| Compound | Symmetry | Case | Theory | Lowest optical phonon at the zone centre (negative if imaginary) [cm⁻¹] |
|---|---|---|---|---|
| MoAlB₄ | P6/mmm | -2.4% strain along the [11̄00] axis, no transverse cell relaxation | HSE | 142.4 |
| HfZr2TiO8 | I-42m | -1% biaxial strain in the (001) plane | GGA-PBEsol | 104.2 |